Simulation summary

DFT-r2SCAN predicts that rhombohedral Ni3Zn2Ga2 [R-3m] has a resistivity × MFP, worst axis of 18.5 ×10⁻¹⁶ Ω m².
DFT-r2SCAN predicts that tetragonal BaSrMg2 [P4/mmm] has a resistivity × MFP, worst axis of 19.4 ×10⁻¹⁶ Ω m².
DFT-r2SCAN gives monoclinic TiWC [P2_1/c] a resistivity × MFP, worst axis of 25.8 ×10⁻¹⁶ Ω m².
DFT-r2SCAN predicts that tetragonal Ca2Rh5GaP2 [P4/mbm] has a resistivity × MFP, worst axis of 61.8 ×10⁻¹⁶ Ω m².
DFT-r2SCAN predicts that hexagonal NdNiIn [P-62m] has a resistivity × MFP, worst axis of 22.6 ×10⁻¹⁶ Ω m².
DFT-r2SCAN predicts that orthorhombic Fe6BC [Pmc2_1] has a resistivity × MFP, worst axis of 19.8 ×10⁻¹⁶ Ω m² and a current spin polarisation P of 61 %.
DFT-r2SCAN predicts that orthorhombic Nd2Co3Ga9 [Cmcm] has a resistivity × MFP, worst axis of 40.4 ×10⁻¹⁶ Ω m².
DFT-r2SCAN predicts that Ti5Sn3O [P63/mcm] has a resistivity × MFP, worst axis of 37.0 ×10⁻¹⁶ Ω m².
DFT-r2SCAN gives La4NiIn [P21/m] a resistivity × MFP, worst axis of 36.8 ×10⁻¹⁶ Ω m² and a current spin polarisation P of 2 %.
DFT-r2SCAN gives orthorhombic Y2Al [Pnma] a resistivity × MFP, worst axis of 31.9 ×10⁻¹⁶ Ω m².
r2SCAN+rVV10 gives orthorhombic Ba6Ag2Al [Fmmm] a resistivity × MFP, worst axis of 30.1 ×10⁻¹⁶ Ω m² and a current spin polarisation P of 1 %.
DFT-r2SCAN gives tetragonal LaAu4Sn6 [I-42m] a resistivity × MFP, worst axis of 31.7 ×10⁻¹⁶ Ω m².
DFT-r2SCAN predicts that CaY2Au2 [P4/mbm] has a resistivity × MFP, worst axis of 20.0 ×10⁻¹⁶ Ω m².
r2SCAN+rVV10 gives Sn3As [Pmm2] a resistivity × MFP, worst axis of 16.5 ×10⁻¹⁶ Ω m².
DFT-r2SCAN predicts that Pd3Te2Se2 [C2/m] has a resistivity × MFP, worst axis of 31.6 ×10⁻¹⁶ Ω m².
DFT-r2SCAN predicts that monoclinic NiRh2Sn4 [C2/m] has a resistivity × MFP, worst axis of 27.9 ×10⁻¹⁶ Ω m².